When IrSbBr6 (No. 5) is calculated with r2SCAN+rVV10 shifted to the HSE06 gap, the n (λ = 589 nm, E nearly ⊥ ab) is 2.44, the refractive index along the b axis at 589 nm is 2.56 and the principal refractive index at 589 nm (5° from a) is 2.57.
We ran r2SCAN on PtNiTi2 (No. 123) (remark: metallic, and in good metals electrons carry most of the heat) and found that its bulk-to-shear modulus ratio is 2.44, its longitudinal wave velocity is 5.34 km/s, its sound velocity vT (shear mode) is 2.75 km/s, its mean sound velocity vm is 3.08 km/s, its characteristic Debye temperature Θ is 377 K and its minimum lattice thermal conductivity κ_min is 1.0 W/m-K.
When Cu2KH3P2O8F2 (No. 12) is calculated with r2SCAN, the hydrostatic pressure coefficient of the energy gap is -18.9 meV/GPa, the calculated V(dE_g/dV) is 0.85 eV, the calculated dE_g^dir/d ln V is 1.00 eV, the volume dependence of the magnetic moment, ∂ln m/∂ln V is -0.01 and the bulk modulus of elasticity is 44.8 GPa.
We ran r2SCAN on Hf4GeC2P (No. 187) and found that its density of states at the Fermi level with spin-orbit coupling is 0.29 per eV per atom.